{"compound": "Ag₄Al₃(010) surface", "space_group": "Cm", "system": "7.4 Å film", "method": "DFT (r2SCAN)", "density of electronic states g(E) within roughly 0.2 eV on either side of the Fermi level [states/eV per atom]": 0.297}
{"compound": "Ca₂Pd₆Ga(001) surface", "space_group": "C2/m", "system": "5.9 Å film", "method": "r2SCAN+D3(BJ)-ATM", "density of electronic states g(E) within roughly 0.2 eV on either side of the Fermi level [states/eV per atom]": 0.275}
{"compound": "Y₂IrSi(010) surface", "space_group": "Amm2", "system": "10.3 Å film", "method": "HSE12", "density of electronic states g(E) within roughly 0.2 eV on either side of the Fermi level [states/eV per atom]": 0.455}
{"compound": "TiNi₄", "space_group": "I4/m", "method": "DFT (LDA)", "density of electronic states g(E) within roughly 0.2 eV on either side of the Fermi level [states/eV per atom]": 1.270}
{"compound": "Pd₄AuIn(100) surface", "space_group": "C2/m", "system": "4.2 Å film", "method": "DFT (r2SCAN)", "density of electronic states g(E) within roughly 0.2 eV on either side of the Fermi level [states/eV per atom]": 0.690}
{"compound": "Mg2Pd3Sb", "system": "(11-20) film, about 9 Å thick (on the ordered crystal's own axes)", "method": "hybrid DFT (HSE06)", "density of electronic states g(E) within roughly 0.2 eV on either side of the Fermi level [states/eV per atom]": 0.281}
{"compound": "HfCu₂(110) surface", "space_group": "I4/mmm", "system": "6.9 Å film", "method": "DFT (r2SCAN)", "density of electronic states g(E) within roughly 0.2 eV on either side of the Fermi level [states/eV per atom]": 0.461}
{"compound": "Hf₅Ru₄In", "space_group": "P4/mmm", "method": "HISS", "density of electronic states g(E) within roughly 0.2 eV on either side of the Fermi level [states/eV per atom]": 0.317}
{"compound": "Hf₂CrIn(110) surface", "space_group": "P4/mmm", "system": "9.2 Å film", "method": "DFT (PBEsol)", "density of electronic states g(E) within roughly 0.2 eV on either side of the Fermi level [states/eV per atom]": 1.159}
{"compound": "Ni4InSn6", "space_group": "I-42m", "system": "(100) surface, 10.1 Å film", "method": "hybrid DFT (HSE06)", "density of electronic states g(E) within roughly 0.2 eV on either side of the Fermi level [states/eV per atom]": 0.453}
{"compound": "V₅Ge(100) surface", "space_group": "Cmmm", "system": "10.3 Å film", "method": "SG4", "density of electronic states g(E) within roughly 0.2 eV on either side of the Fermi level [states/eV per atom]": 1.105}
{"compound": "WPt₂Ni", "system": "(100)-oriented film, about 10 Å thick ({110} on the underlying tetragonal axes)", "method": "DFT (PBEsol)", "density of electronic states g(E) within roughly 0.2 eV on either side of the Fermi level [states/eV per atom]": 0.745}